thermal ALD of NiAl on Al-terminated NiAl(100) from Ni(iPr-dad)2, then Al(C2H5)3, doses: 10 Pa for 2 s then 100 Pa for 10 s, with 5 s purges, iPr-dad: 1,4-diisopropyl-1,4-diazabutadiene / a mean-field microkinetic model on RPBE//rev-vdW-DF2 (worse than guessing on published processes) (remark: this model missed its lab check; the model has no sink for the precursor's carbon, so any that stays limits growth; the cycles deposit an excess of the co-reactant's metal, with solid C favoured; the co-reactant alone keeps depositing its own metal) / net Al atom uptake per ALD cycle at 300 °C: 12 atoms/nm² / net Ni atom uptake per ALD cycle at 300 °C: 0.00 atoms/nm² / net Al atom uptake per ALD cycle at 400 °C: 17 atoms/nm² / net Ni atom uptake per ALD cycle at 400 °C: 0.00 atoms/nm²
bare (0001) β-Si3N4, F atom (bonded to Si; the lower in binding energy of 2 such) of intact adsorbed SiF4, surface coverage 0.67 nm⁻² / r²SCAN ΔSCF on r²SCAN+rVV10 geometries (remark: not checked against measurements; the surface is metastable, as it has a lower form; partly dissociated, with a bond stretched by over 18%; at best metastable, as a reacted form is lower) / F 1s core-level shift (CLS) from the line of F bound to Si in gas-phase SiF4: -1.58 eV / F 1s CLS in the initial-state approximation, relative to F bonded to Si in isolated SiF4 molecules: -0.07 eV / final-state relaxation contribution to the F 1s chemical shift from fluorine bonded to silicon in the free SiF4 molecule: -1.51 eV
SiH(CH3)3···GeH2 reactant complex on the gas-phase insertion pathway to CH3GeH2SiH(CH3)CH3, calculated as a singlet / ωB97X-D3(BJ) / entropy minus the summed entropies of the isolated reactants, all at 1 bar and 298 K: -130.5 J/(mol K) / H–Ge bond length (additional bond between the reactants): 1.80 Å / Mayer bond order for the additional inter-reactant H-Ge bond: 0.32 / q_Hirshfeld (first reactant fragment): 0.16 e
(0001) surface of hexagonal La2O3, initially bare, after adsorbing 7.5 HCl per square nanometre, removal of one surface atom as LaCl3(g), 1.20 nm² slab cell / rev-vdW-DF2//r²SCAN+rVV10 (remark: not checked against measurements; a rebuilt layer, which a real surface needn't reach; an upper bound) / removal energy at the easiest site found, with any ligands taken from the surface: 6.49 eV